First-principles data

B4AlNAs4 (R3m) | r2SCAN meta-GGA | mean electron mass: 0.43 m_e
MgSn₂O₃ (P4/nmm), -0.75% biaxial strain in the (001) plane | rev-vdW-DF2 | strain normal to the (001) plane: 0.698 %
Mn₂SSe (C222) | PET-OMat-S (machine-learned potential) (remark: doubtful) | volume: 24.3 Å³/atom
L10 FeNi, +3% biaxial strain in the (100) plane, other dimensions held | r2SCAN meta-GGA | density of states within about 0.2 eV of the Fermi level: 0.602 states/eV per atom | mean Fermi velocity: 5.207 10⁵ m/s | spin polarisation near the Fermi level: -57.99 % | largest spin moment on one atom: 2.932 μB; vs lab value: unstrained Fe0.5Ni0.5 (alloy, Fm-3m): ordered moment = 2.6 μB (for Fe, neutron diffraction and magnetometry)
NiCo₇Fe₈ (P4/mmm), +2% biaxial strain in the (001) plane, other dimensions held | DFT (PBE) | largest spin moment on one atom: 2.821 μB | mean in-plane stress, positive in tension: 7.251 GPa
CuPt-ordered AlGaAs₂ | HSE06@PBE | calculated band gap: 1.36 eV
In₄Cu₇Pd (P-3m1) | DFT (PBEsol) | density of states within about 0.4 eV of the Fermi level: 0.232 states/eV per atom
InGaPAs (Cm), +3% biaxial strain in the (001) plane, other dimensions held | PET-OMat-S (machine-learned potential) | energy relative to the unstrained cell: 18.22 meV/atom | mean in-plane stress, positive in tension: 3.624 GPa
Mo₃WS₆Se₂ (Pm), +1% uniaxial strain along [010] | GW (G0W0 from PBE) | calculated smallest direct gap: 1.903 eV
TaLi₂PO₆ (P4/m), at 8 GPa | MACE-MPA-0+D3(BJ) (machine-learned potential) | volume: 9.2 Å³/atom
AlScN₂ (P3m1) | PET-OMAD-S (machine-learned potential) | volume: 12.2 Å³/atom
PbZrBa₂O₆ (Fm-3m) | DFT (PBEsol) | energy of formation: -2.58 eV/atom